First-principles data

[rev-vdW-DF2] reaction Si3H8* → SiH3SiH2* + SiH3* on Ni-terminated δ-Ni2Si(100) (axes b < a < c) precovered with 2.9 PF3 per nm², supercell area of 1.05 nm² (remark: this method missed its lab check on clean surfaces' barriers; the layer rearranges into a higher form than its reference, and a lower one may exist; the barrier may be too low, as DFT didn't follow the whole path): reverse E_a relative to isolated adsorbed products = 1.51 eV, saddle-point energy with respect to the gaseous reactant = -2.71 eV
[r2SCAN+rVV10//rev-vdW-DF2] bond-breaking step HCOOH* → HCO* + OH* on Rh(111) with a pre-adsorbed (Cp) layer of 1.9 nm⁻², supercell area of 1.57 nm² (remark: the same calculation in rev-vdW-DF2 missed its lab check on clean surfaces' barriers; the slab's lower magnetic state isn't used): reverse E_a relative to isolated adsorbed products = 0.53 eV
[optB88-vdW//rev-vdW-DF2] SiH2Cl2* → SiHCl2* + H* on Ni/Si-terminated NiSi(111) with 8.6 preadsorbed CO per nm², supercell area of 1.16 nm² (remark: the same calculation in rev-vdW-DF2 missed its lab check on clean surfaces' barriers; the layer rearranges into a higher form than its reference, and a lower one may exist; the surface itself rearranges; the barrier may be too high, as the path starts above the reactants' lowest state): reverse E_a relative to isolated adsorbed products = 1.61 eV
[r2SCAN+rVV10//rev-vdW-DF2] surface reaction N2H4(ads) + I(ads) → NH2NH(ads) + HI(ads) on Mo(110) bearing 5.3 preadsorbed I per nm², supercell area of 1.12 nm² (remark: the same calculation in rev-vdW-DF2 missed its lab check on clean surfaces' barriers; the barrier may be too high, as the path starts above the reactants' lowest state): reverse E_a relative to isolated adsorbed products = 1.01 eV, change in apparent activation energy relative to the clean surface, both measured from the gas phase = 1.05 eV
[optB88-vdW//rev-vdW-DF2] elementary step MoOBr* → MoBr* + O* on the Si-terminated (110) surface of Mo3Si at a preadsorbed Si coverage of 17.7 nm⁻², supercell area of 1.35 nm² (remark: the same calculation in rev-vdW-DF2 missed its lab check on clean surfaces' barriers; the surface itself rearranges; an adsorbed state may be short-lived; the saddle has no imaginary mode on a rigid slab; the search may have missed a lower arrangement of the layer): reverse E_a relative to isolated adsorbed products = 1.41 eV
[RPBE//rev-vdW-DF2] the reaction SiH3CH3* → CH3* + SiH3* on Co/Si-terminated CoSi(100) precovered with 1.3 iPr-amd per nm², 1.56 nm² cell, iPr-amd: N,N'-diisopropylacetamidinate (remark: the barrier may be too high, as the path starts above the reactants' lowest state): reverse E_a relative to isolated adsorbed products = 1.28 eV, saddle-point energy with respect to the gaseous reactant = 1.19 eV
[rev-vdW-DF2] SiH4* → SiH3* + H* step on PtSi(011) with Si termination, axes b < a < c, and 17.7 Pt per nm² preadsorbed, supercell area of 1.58 nm² (remark: this method missed its lab check on clean surfaces' barriers; a bond is so stretched that an adsorbate may be little more than its pieces; the saddle has no imaginary mode on a rigid slab): reverse E_a relative to isolated adsorbed products = 1.94 eV
[r2SCAN+rVV10//rev-vdW-DF2] reaction SiHI2* → SiI2* + H* on Ru/Si-terminated CsCl-type RuSi(110) precovered with 14.4 F per nm², supercell area of 0.97 nm² (remark: the same calculation in rev-vdW-DF2 missed its lab check on clean surfaces' barriers; the surface itself rearranges; the layer rearranges into a lower form than its reference; an adsorbed state may be short-lived; the layer has a lower arrangement that the search missed; the search may have missed a lower arrangement of the layer; may include a further rebuilding of the surface; the layer is metastable; only an estimate, as no saddle converged): reverse E_a relative to isolated adsorbed products = 1.34 eV
[optB88-vdW//rev-vdW-DF2] surface AlH(CH3)2 splitting into AlH(CH3) and CH3, all adsorbed, on Al-terminated θ-CuAl2(001) precovered with 2.2 hfac per nm², 1.83 nm² cell, hfac: hexafluoroacetylacetonate (remark: the same calculation in rev-vdW-DF2 missed its lab check on clean surfaces' barriers; the layer rearranges into a lower form than its reference; the surface itself rearranges; counts from the reactant's rearranged layer; the search may have missed a lower arrangement of the layer): reverse E_a relative to isolated adsorbed products = 0.63 eV
[r2SCAN+rVV10//rev-vdW-DF2] the reaction Si3H8* → SiH3SiHSiH3* + H* on Si-terminated tetragonal MoSi2(112) precovered with 1.8 C6H6 per nm², 1.65 nm² cell (remark: the same calculation in rev-vdW-DF2 missed its lab check on clean surfaces' barriers; an adsorbed state may be short-lived): reverse E_a relative to isolated adsorbed products = 1.46 eV
[RPBE//rev-vdW-DF2] surface reaction H2O(ads) + F(ads) → HF(ads) + OH(ads) on Ru(0001) bearing 11.8 preadsorbed F per nm², supercell area of 1.02 nm² (remark: an adsorbed state may be short-lived): reverse E_a relative to isolated adsorbed products = 0.50 eV
[RPBE//rev-vdW-DF2] SiH3Cl* → SiH2Cl* + H* step on IrSi(011) with Si termination, axes b < a < c, and 8.9 Cl per nm² preadsorbed, supercell area of 1.57 nm² (remark: the layer rearranges into a higher form than its reference, and a lower one may exist; the saddle has no imaginary mode on a rigid slab; DFT didn't follow the whole path): reverse E_a relative to isolated adsorbed products = 1.48 eV
[RPBE//rev-vdW-DF2] elementary step SiH3Cl* → SiH3* + Cl* on the Si-terminated (10-12) surface of NbSi2 at a preadsorbed Si coverage of 13.7 nm⁻², supercell area of 1.53 nm² (remark: the surface itself rearranges; the layer has a lower arrangement that the search missed): reverse E_a relative to isolated adsorbed products = 1.70 eV
[r2SCAN+rVV10//rev-vdW-DF2] the reaction Si3H8* → SiH3SiH2* + SiH3* on Si-terminated TaSi2(10-12) precovered with 7.9 Br per nm², 1.53 nm² cell (remark: the same calculation in rev-vdW-DF2 missed its lab check on clean surfaces' barriers; the surface itself rearranges; an adsorbed state may be short-lived; the layer has a lower arrangement that the search missed; the layer rearranges into a higher form than its reference, and a lower one may exist; may include a further rebuilding of the surface; only an estimate, as no saddle converged): reverse E_a relative to isolated adsorbed products = 1.27 eV
[RPBE//rev-vdW-DF2] the reaction Si2H6* → 2 SiH3* on Si-terminated MnP-type RhSi(011) (axes b < a < c) precovered with 12.6 Si per nm², 1.58 nm² cell (remark: the search may have missed a lower arrangement of the layer): reverse E_a relative to isolated adsorbed products = 1.99 eV, saddle-point energy with respect to the gaseous reactant = 1.22 eV
[RPBE//rev-vdW-DF2] CH3OH(ads) → CH2OH(ads) + H(ads) on Ir(111) at a CO precoverage of 3.9 nm⁻², supercell area of 1.03 nm²: reverse E_a relative to isolated adsorbed products = 0.85 eV, change in apparent activation energy relative to the clean surface, both measured from the gas phase = 0.58 eV
[RPBE//rev-vdW-DF2] O2* decomposition into 2 O* over O-covered, Si-terminated tetragonal WSi2(112) (12.9 O/nm² before reaction), supercell area of 1.24 nm² (remark: the surface itself rearranges; the layer rearranges into a higher form than its reference, and a lower one may exist; may include a further rebuilding of the surface): reverse E_a relative to isolated adsorbed products = 4.53 eV
[optB88-vdW//rev-vdW-DF2] the reaction SiH2Cl2* → SiHCl2* + H* on Si-terminated CoSi2(111) precovered with 5.4 Co per nm², 1.12 nm² cell (remark: the same calculation in rev-vdW-DF2 missed its lab check on clean surfaces' barriers; the top lies below the separated reactants or products): reverse E_a relative to isolated adsorbed products = -0.05 eV, saddle-point energy with respect to the gaseous reactant = -2.28 eV
[RPBE//rev-vdW-DF2] SiH3CH3* → SiH2CH3* + H* on Si-terminated C54-TiSi2(111) with preadsorbed C6H6 at 1.7 nm⁻², supercell area of 1.82 nm²: reverse E_a relative to isolated adsorbed products = 0.54 eV